First-principles data

hybrid DFT (HSE06) run on Lu2O2(CO3) (Fmm2) finished: theoretical band-gap energy = 5.91 eV
r2SCAN+rVV10 shifted to the HSE06 gap run on Cd2SnBr6 (C2/m) finished: static index of refraction (electronic only) = 2.12, high-frequency dielectric constant = 4.50, refractive index at 589 nm = 2.22, static electronic birefringence = 0.075, double refraction for 589 nm light = 0.083, Abbe number (ν_d) = 16
DFT (r2SCAN) run on Ti2Nb3Si4 (P21/c) finished: C46 = -2.9 GPa
DFT (r2SCAN) run on Co6ZnAs4 (P-6m2) finished: saturation magnetic polarisation J_s = 0.22 T, spin polarization at the Fermi level = 13 %
DFT (r2SCAN) run on W2Co3Rh3 (Amm2) finished: N(E_F) including spin-orbit coupling = 0.69 per eV per atom, spin-orbit-corrected cohesive energy E_coh = 5.67 eV/atom
r2SCAN+rVV10 run on FrLiMgPo2 (I-4m2) finished: formation energy per atom = -1.04 eV/atom
r2SCAN with spin–orbit coupling run on elpasolite Cs2NaLaBr6 finished: valence-band spin splitting Δ_v = 0.00 meV, valence-band spin-splitting constant = 0.00 eV Å, SOC-induced conduction-band spin splitting = 0.00 meV, spin-splitting coefficient α_CB = 0.00 eV Å
DFT (r2SCAN) run on ZrOsP (Pnma) finished: formation energy per atom = -1.03 eV/atom
DFT (r2SCAN) run on Sr2RhPd4Sb3 (P-4m2) finished: λ_dip (reflectance) = 440 nm, minimum reflectance of the dip = 29 %
r2SCAN+rVV10 run on Ho2Se3 (Fddd) finished: formation energy per atom = -2.19 eV/atom
r2SCAN shifted to the HSE06 gap run on NaCrNpO6 (C2/c) finished: theoretical excess of the optical onset over the energy gap = 0.18 eV, lowest photon energy with direct absorption coefficient α_dir ≥ 10 μm⁻¹ = 3.28 eV, linear absorption coefficient (direct transitions, 589 nm) = 0.00 per μm, photovoltaic efficiency limit of a 0.5 μm film from direct optical transitions = 13.2 %
DFT (r2SCAN) run on Sc5Se7 (C2/m) finished: CIELAB lightness = 63, CIE a* = -3, colour coordinate b* = -8, CIELAB chroma C* = 9
DFT (r2SCAN) run on AgCuHgSiSe4 (I-4) finished: effective hole mass parallel to the ab plane = 0.87 mₑ, hole effective mass along c = 0.72 mₑ
DFT (r2SCAN) run on MgIrIn2 (Cmcm) (remark: metallic, and in good metals electrons carry most of the heat) finished: bulk modulus divided by modulus of rigidity = 3.21, longitudinal acoustic velocity = 3.79 km s⁻¹, shear-wave speed c_s = 1.78 km s⁻¹, v_m = 2.00 km s⁻¹, θ_Debye = 219 K, minimal lattice thermal conductivity (k_min) = 0.55 W m⁻¹ K⁻¹
DFT (r2SCAN) run on Ba2Pt4CuSb3 (P-4m2) finished: mean atomic volume = 23.1 Å^3/atom
DFT (r2SCAN) run on BaSbS2F (P4/nmm) finished: density-of-states mass of conduction electrons = 1.1 mₑ, effective density of states at the conduction band edge at 300 K = 3.1e+19 cm⁻³, CB1–CB2 separation = 0.00 eV, m_h* = 0.14 mₑ, density-of-states mass m_d* for holes = 0.97 mₑ, N_v at 300 K = 2.4e+19 cm⁻³
r2SCAN+U run on CsK2PuBr6 (P21/c) finished: opposite-spin valence band edge below the VBM = 1.09 eV, spin splitting between the conduction band edges = 1.71 eV
r2SCAN+U run on LiMnGe2O6 (C2/c) finished: abs(C_Q) for Mn = 16.0 MHz, maximum manganese nuclear quadrupole resonance (NQR) frequency = 4.36 MHz, electric field gradient (EFG) V_zz at germanium nuclei = -5.29 ×10²¹ V/m², (V_xx − V_yy)/V_zz at the Ge site = 0.66, abs(C_Q) for Ge = 25.0 MHz, maximum germanium nuclear quadrupole resonance (NQR) frequency = 4.02 MHz
r2SCAN+rVV10 run on Ba2Cu2NpSe5 (C2/m) finished: electric field gradient (EFG) V_zz at barium nuclei = 5.44 ×10²¹ V/m², (V_xx − V_yy)/V_zz at the Ba site = 0.67, abs(C_Q) for Ba = 31.1 MHz, maximum barium nuclear quadrupole resonance (NQR) frequency = 16.6 MHz, electric field gradient (EFG) V_zz at copper nuclei = 1.67 ×10²¹ V/m², (V_xx − V_yy)/V_zz at the Cu site = 0.26
DFT (r2SCAN) run on NiCuZn2 (Cmmm) finished: absorptive part of the interband relative permittivity at 3 eV = 12, absorptive part of the interband relative permittivity at 5 eV = 8.6
DFT (r2SCAN) run on Sr2Pt3InGa4 (P-4m2) finished: g(E_F) = 0.48 per eV per atom
DFT (r2SCAN) run on Mg2Ir5B2As (P4/mbm) finished: average net Bader charge per Mg atom = 1.67 e, average net Bader charge per Ir atom = -0.74 e, average net Bader charge per B atom = 0.13 e, average net Bader charge per As atom = 0.12 e
DFT (r2SCAN) run on NiRhPt (I4mm) finished: volume-specific absorption cross-section σ_abs/V of a small sphere in H₂O (400–700 nm) = 11 μm²/μm³, volume-specific absorption cross-section σ_abs/V of a small sphere in H₂O (700–1350 nm) = 2.5 μm²/μm³
DFT (r2SCAN) run on Sr2PdZnN (P21/m) finished: G-modulus = 17.8 GPa, elastic modulus = 47.9 GPa, Poisson's ratio (μ) = 0.34, density = 5.33 g/cm3, K = 49.9 GPa, universal anisotropy factor A_U = 0.60